crystal & case & functional & result \\
\hline
HfCp(NMe2)3 adsorbed on bare CoSi2(111), ending in a Si-Co-Si trilayer & coverage 0.91 × 10¹⁴ cm⁻², molecular state & vdW-DF2 & shortest adsorbate–surface N–Si distance 1.93 angstrom \\
CH3NH adsorbed on Ni/Si-terminated NiSi(111) & - & rev-vdW-DF2 & shortest N-Si distance (adsorbate N, surface Si) 1.72 angstrom; d_C–H of the adsorbed species 1.10 angstrom; d_C–N of the adsorbed species 1.46 angstrom; d_N–H of the adsorbed species 1.02 angstrom \\
HN(CH3)2 adsorbed on Si-terminated tetragonal MoSi2(112) precovered with 2.4 N(CH3)2 per nm² & A = 1.24 nm² & rev-vdW-DF2 & shortest N-Si distance (adsorbate N, surface Si) 2.02 angstrom; d_C–N of the adsorbed species 1.49 angstrom \\